Formula; System; Method; Z*(Ba), mean [e]; Z*(Hf), mean [e]; Z*(O), mean [e]
polar orthorhombic HfO2 (space group 29) with cation-site Ba at 6.25% and compensating O vacancies on 3.12% of the O sublattice; (001) film, εxx = εyy = -2%, single SQS cell (Hf30Ba2O62); r2SCAN+rVV10; 2.88; 5.16; -2.59